Calculations on Bi$_4$Ir$_3$O$_{12}$ [P2$_1$/c] (treated as non-magnetic) with r2SCAN+rVV10 yield a volume per atom of 14 A^3/atom.
With r2SCAN+U, we obtain for Fe$_2$W$_2$O$_9$ [Cmc2$_1$] a volume per atom of 14 A^3/atom.
With r2SCAN+rVV10, we obtain for NaLi3Sr2S4 [P4/nmm] a B$_0$ of 46 GPa.
With DFT-r2SCAN, we obtain for TiCuSi [Pnma] a D$_{calc}$ of 5.68 g/cm^3, an energy above the convex hull of competing phases of -41 meV/atom, a cohesive energy of the solid of 4.98 eV atom⁻¹ and a density of states at the Fermi level of 0.56 per eV per atom.